{"formula": "La2Rh3AuGa4", "sg": "P-4m2", "case": "neutral Rh vacancy (4-fold site), 30-atom cell", "xc": "rMS-RPBEl", "density of states within about 0.4 eV of the Fermi energy [states/eV per atom]": 0.675}
{"formula": "monoclinic Y₆AsSb₅", "sg": "#12", "xc": "HISS", "density of states within about 0.4 eV of the Fermi energy [states/eV per atom]": 0.078}
{"formula": "triclinic MgCd₃TeSe₃", "sg": "#1", "xc": "PBEsol", "calculated electronic band gap [eV]": 0.66}
{"formula": "rhombohedral CoCu₂Al", "sg": "#160", "case": "(11-20) facet, 6.5 Å film", "xc": "HSE06", "remark": "doubtful", "vacuum work function [eV]": 4.25}
{"formula": "cubic ZrRhCuIn", "sg": "#216", "case": "(110) facet, 6.8 Å film", "xc": "WC", "calculated electronic band gap [eV]": 0.00}
{"formula": "ScW", "sg": "P4/nmm", "case": "(101) surface, 11.8 Å film", "xc": "r2SCAN", "surface formation energy [J/m²]": 2.13}
{"formula": "monoclinic Sc₄CNS₂", "sg": "#10", "xc": "r2SCAN+D3(BJ)", "density of states within about 0.4 eV of the Fermi energy [states/eV per atom]": 0.244}
{"formula": "monoclinic Ti₂TaW₂Mo₄", "sg": "#12", "case": "(100) facet, 12.7 Å film", "xc": "r2SCAN", "⟨dNN⟩ [Å]": 2.649, "vertical distance between the film's topmost and bottommost nuclei [Å]": 11.72, "closest atom–atom distance [Å]": 2.498}
{"formula": "orthorhombic Nb₄Co₅NiAl₂", "sg": "#38", "xc": "optB88-vdW", "remark": "doubtful: it includes the strain energy of another functional's geometry", "enthalpy of formation [eV/atom]": -0.32}
{"formula": "WSTe", "case": "atomically thin sheet", "xc": "PBEsol", "electron affinity χ [eV]": 3.71}
{"formula": "Sc6HfZr", "sg": "Pmm2", "xc": "OFR2", "density of states within about 0.4 eV of the Fermi energy [states/eV per atom]": 1.496, "alloy formation enthalpy from the Pmmn parent compounds Sc₃Zr and Sc₃Hf [meV/atom]": 0.468}
{"formula": "monoclinic MgZn₂", "sg": "#15", "case": "(001) facet, 7.2 Å film", "xc": "LDA", "density of states within about 0.2 eV of the Fermi energy [states/eV per atom]": 0.300}